DFT-PBEsol gives Y2FeNiGe4 (010) [No. 38] (film 6.1 angstroms in thickness) (remark: doubtful) a total magnetic moment per atom of 0.13 μB/atom.
MACE-MPA-0 (machine-learned potential) predicts that UTcC2 (001) [No. 62] (film 5.5 angstroms in thickness) has a surface formation energy of 2.26 J m-2.
DFT-HSE06 gives Lu substituting for Ta (Lu_Ta) in theta-tantalum nitride (1 in every 18 substituted) a near-Fermi-level density of states (DOS, window half-width ≈ 0.4 eV) of 0.208 states/eV per atom.
SevenNet-0 (machine-learned potential) predicts that Mg3CdPt6Si2 [No. 160] has an average volume per atom of 16.5 A^3/atom.
DFT (LDA) predicts that Na2AgAsS4 (100) [No. 82] (film 7.0 angstroms in thickness) (remark: doubtful: it includes the strain energy of another functional's geometry) has a surface formation energy of 0.35 J m-2.
MACE-MPA-0 (machine-learned potential) predicts that Ag2Cr2SnS6 (010) [No. 12] (film 10.7 angstroms in thickness) has a surface formation energy of 0.45 J m-2.
DFT-r2SCAN predicts that LaPd2ZnHg [No. 22] has a calculated electronic band gap of 0.00 eV.
DFT-r2SCAN predicts that InGa3P3Sb [Pm] has an average volume per atom of 23.7 A^3/atom.
DFT-PBEsol gives Nb3W3Al2 [No. 155] a near-Fermi-level density of states (DOS, window half-width ≈ 0.4 eV) of 0.949 states/eV per atom.
r2SCAN+D3(BJ) predicts that Ru substituting for vanadium (Ru_V) in tetragonal scheelite bismuth vanadate (1 in every 4 substituted) (remark: doubtful: the moment doesn't fit the electron count, so bands are partly filled on this k-mesh) has a net spin magnetic moment per cell of 1.667 μB and a maximum spin magnetic moment on a single atom of 0.921 μB.
r2SCAN+rVV10 predicts that Sr4NiPt11Ga16 [No. 107] has a near-Fermi-level density of states (DOS, window half-width ≈ 0.4 eV) of 0.397 states/eV per atom.
DFT-HSE06 predicts that a neutral Rh vacancy defect (v_Rh) in La2RhSi3 [No. 191] (24-atom supercell, referenced to the pure elements) (remark: doubtful: it includes the strain energy of another functional's geometry) has a defect formation energy of 2.60 eV.